Simulation summary

Crystal & System & Theory & Remark & Log10 of the uptake rate on W(110) over that on Si3N4 (150 °C) & Log10 of the uptake rate on W(110) over that on Si3N4 (250 °C) & Log10 of the uptake rate on W(110) over that on Si3N4 (350 °C) \\
\hline
bare W(110) against amorphous Si$_3$N$_4$ having 4.3 NH$_2$ and 4.3 NH sites per nm² & initial uptake of Hf(NO3)4 after the inhibitor (dimethylamino)trimethylsilane (100 Pa; a full layer wherever it stays), precursor at 10 Pa & transition-state theory on r2SCAN+rVV10 (no better than guessing on published processes) & this method missed its lab check on sticking probabilities; first steps on ideal surfaces, not a film's selectivity; one patch of a glass that a learned potential made; the slab has a lower form; this approach missed its lab check on selectivity; uptake on Si3N4 may be too high; uptake on W(110) may be too high & 0.0 & 0.7 & 1.7 \\